magnesium lanthanum niobium oxide (Mg<sub>2</sub>LaNbO<sub>6</sub>) (C2/m) was studied in AM05, where its calculated electronic band gap equals 2.9 eV.
titanium vanadium carbide (TiVC<sub>2</sub>) (R-3m) was studied in LDA (VWN), where its calculated electronic band gap equals 0.0 eV.
LiAuCu intermetallic (Imma) was studied in LDA, where its calculated electronic band gap equals 0.0 eV.
Within LDA (VWN), a sheet of InGaSSe (+1% uniaxial strain along a shortest lattice vector) is found to have a calculated electronic band gap of 1.1 eV.